Calculated properties

Task: estimate the SOGGA result for a copper dopant on a nickel site (4-fold site) in intermetallic CaLa2Ni4Ga2 [C2/m] (1 in 12) (remark: doubtful: it includes the strain energy of another functional's geometry).
Answer: ΔE_sub 0.30 eV

Q: What does r²SCAN give for the (100) face of V5Si (vanadium silicide) [Cmmm] (8.1 Å film)?
A: The surface formation energy is 2.62 J/m².

Q: What does HSE03 give for CuAg3Bi2O8 (copper silver bismuth oxide) [P-1]?
A: The calculated E_gap is 0.00 eV.

Q: What does SCAN+rVV10 give for Co substituting for Al (site 2 of 2) in D022 NbAl3 [I4/mmm] (1 in 27) (remark: doubtful)?
A: The total spin moment per cell is 3.194 μB.

Task: estimate the HSE06 result for ordered In0.4Ga0.6P0.2As0.8 [Cm].
Answer: calculated largest gap near E_F 0.978 eV and calculated energy gap between occupied and unoccupied states 0.978 eV

Task: estimate the r²SCAN result for an antimony dopant on a selenium site (next to 4 Hg) in ordered Mg0.25Hg0.75Se0.5Te0.5 [Pmm2] (1 in 8).
Answer: calculated energy gap between occupied and unoccupied states 0.000 eV

Q: What does BEEF-vdW give for Ga substituting for Cu in Pt7Cu [Fm-3m] (1 in 4) (remark: doubtful)?
A: The ΔE_sub is -1.20 eV.

Task: estimate the r²SCAN result for Y2Pt3AuGa4 [P-4m2].
Answer: density of states within about 0.4 eV of the Fermi energy 0.492 states/eV per atom

Q: What does LDA give for a neutral potassium vacancy in K2Pb2O3 (potassium lead oxide) [I213] (28-atom cell) (remark: doubtful)?
A: The total spin moment per cell is 0.303 μB and the highest spin magnetic moment among all atomic sites is 0.023 μB.

Q: What does MS1 give for neutral antisite lanthanum on the potassium sublattice (site 2 of 2) in RbK2LaI6 (rubidium potassium lanthanum iodide) [R3] (30-atom cell, from the pure elements) (remark: doubtful: it includes the strain energy of another functional's geometry)?
A: The ΔE_f is 1.72 eV.

Q: What does PBEsol give for Hf4NbW3C6 [P1]?
A: The calculated E_gap is 0.00 eV.

Q: What does PBEsol give for a neutral Br interstitial in TlCdSbBr6 [P312] (27-atom cell, from the pure elements)?
A: The ΔE_f is 0.64 eV.

Q: What does PBEsol give for Se substituting for Te (site 1 of 3) in Sc4SiTe3 [P2/c] (1 in 12)?
A: The ΔE_sub is -0.94 eV.

Task: estimate the HSE06 result for a neutral nitrogen vacancy (next to 3 Nb and 3 Zr) in ordered Zr0.5Ti0.5NbN2 [P3m1] (32-atom cell, from the pure elements) (remark: doubtful: it includes the strain energy of another functional's geometry).
Answer: ΔE_f 3.32 eV

Q: What does r²SCAN give for a neutral H interstitial in SrPdP [P-6m2] (24-atom cell) (remark: doubtful)?
A: The density of states within about 0.4 eV of the Fermi energy is 0.348 states/eV per atom.

Q: What does SevenNet-l3i5 (machine-learned potential) give for BaRhBiO6 (barium rhodium bismuth oxide) [P312]?
A: The incompressibility is 72 GPa.

Q: What does vdW-DF3-opt1 give for intermetallic La2PdGa10 [I4/mmm]?
A: The density of states within about 0.4 eV of the Fermi energy is 0.303 states/eV per atom.

Q: What does r²SCAN give for a cadmium dopant on a silver site in intermetallic YRhAuAg [Pmmm] (1 in 8)?
A: The ΔE_sub is 0.24 eV.

Task: estimate the r²SCAN result for a neutral ruthenium vacancy in intermetallic Mo5RuPtAl [Pmm2] (32-atom cell, from the pure elements).
Answer: ΔE_f 2.70 eV

Task: estimate the r2SCAN+SOC result for a neutral indium vacancy (site 7 of 8) in As3 In8 N5 [P3m1] (48-atom cell) (remark: doubtful).
Answer: density of states within about 0.4 eV of the Fermi energy 0.163 states/eV per atom

Q: What does PET-OMat-S (machine-learned potential) give for an indium dopant on a tantalum site (3-fold site) in Ta3AlC2 (tantalum aluminum carbide) [P63/mmc] (1 in 24)?
A: The ΔE_sub is 3.64 eV.

Q: What does HSE03 give for a two-dimensional crystal of InGaSe3 (indium gallium selenide) [C2/m] (1 layer)?
A: The EA is 4.75 eV.

Task: estimate the HSE06 result for a La1 P2 Sb1(010) slab [Cm] (4.0 Å film).
Answer: EA 4.67 eV

Q: What does r²SCAN give for intermetallic Pd5Ag4Zn [P4/mmm]?
A: The a-axis length is 2.879 Å, the unit-cell parameter c is 18.84 Å, the mass density is 10.94 g cm⁻³, the average nearest-neighbour interatomic distance is 2.745 Å and the shortest interatomic distance d_min is 2.585 Å.